{"compound": "Ba₂MnZn₂P₂O₂", "space_group": "No. 139", "system": "on the lattice of Ba2MnZn2As2O2", "method": "r²SCAN", "magnetic moment [μ_B/atom]": 0.54}
{"compound": "VMn₂", "space_group": "No. 12", "system": "on the lattice of VMo2", "method": "r2SCAN+rVV10", "remark": "doubtful", "magnetic moment [μ_B/atom]": 1.41}
{"compound": "FeAuF₆", "space_group": "No. 148", "method": "BLYP", "magnetic moment [μ_B/atom]": 0.38}
{"compound": "MoCuAl₂", "space_group": "No. 123", "method": "HSE", "magnetic moment [μ_B/atom]": 0.17}